DFT results

According to DFT-HSE06, a Ge-site vacancy (V_Ge) in alpha-quartz germanium oxide in P3_121, #152 (charge -3, spin 1/2, about C1 symmetry, nucleus: Ge with 4 O at 1.73 to 1.77 Å, 1.77 Å from the atom with the most spin) (remark: this charge is never the stable one; the isotropic part lacks core polarization) has an isotropic component of the germanium-73 hyperfine tensor of 27.3 MHz and a ⁷³Ge anisotropic hf coupling A_aniso (A∥ = A_iso + 2A_aniso) of 0.50 MHz.
According to DFT-PBEsol, the band of the Si-H stretch of SiH bonded to three Si (one mode per cell) at the reacting site after the step Si-H* + MoO2Cl2 → Si-MoO2Cl* + HCl on H/Si(100)-(2×1) at 1 ML coverage (one H on each dimerized Si) (simulation cell of 1.2 nm²) (remark: not checked against measurements; the product may have lower forms) has a surface-normal component of the infrared intensity per cell of 2.8 km/mol.